Simulation summary

CuIn3Te5 (Cc, monoclinic) by r2SCAN+rVV10 => density 5.85 g/cm³, energy above competing phases -2 meV/atom, cohesive energy 3.12 eV/atom [measured: CuIn3Te5 (sphalerite, F-43m): density = 5.94 g/cm³ (experimental, not X-ray)]